Computed values

Formula, Symmetry, System, Theory, Remark, Result
L12 TiIr₃, Pm-3m, external pressure of 5 GPa, OFR2, -, calculated VBM–CBM gap 0.00 eV
Cs2AgTlCl4F2, I4/mmm, -, r2SCAN meta-GGA, -, ρ_calc 4.771 g/cm3; mean nearest-neighbour (NN) spacing 2.663 angstrom; a-axis length 7.524 angstrom; c lattice constant 9.320 angstrom; average distance between F and its 2 nearest neighbours 2.330 angstrom; average distance between Cl and its 2 nearest neighbours 2.660 angstrom
Y4CuZn2Al, R-3m, -, GGA-PBEsol, -, bulk elastic modulus 69 GPa
intermetallic Pd₄AuSn, C2/m, uniaxial strain ∥ [001]: -1.5%, SevenNet-0 (machine-learned potential), -, frequency of the lowest Γ-point optical mode (negative values denote imaginary frequencies) 65.88 cm-1
intermetallic Sc₄Au₃In, R-3m, -1% isotropic strain within the (10-10) plane, GGA-PBEsol, without LO-TO splitting, ω_max(Γ) 224 cm-1
ZrIr2SSe5, Cm, -, rVV10, -, V/N 22.1 A^3/atom
ordered Cs₁.₅Rb₀.₅LiP, Pm, -, DD-r2SCANH, -, calculated VBM–CBM gap 2.19 eV
gold tin antimonide (AuSnSb₂), Cmmm, -, AM05, without LO-TO splitting, ω_max(Γ) 141 cm-1